1. reaction Ir(MeCp)(chd)* → Ir(cyclo[C(CH2)CHCHCHCH])(chd)* + H* on Ir(100), chd: 1,3-cyclohexadiene: RPBE//rev-vdW-DF2 TS energy vs. gas-phase reactant -1.01 eV